When Z phase (CrNNb) is calculated with GGA-PBEsol, the theoretical band gap is 0.00 eV.
When monoclinic Ag2Pd3S4 in P2_1/c, No. 14 is calculated with r²SCAN, the theoretical band gap is 0.07 eV.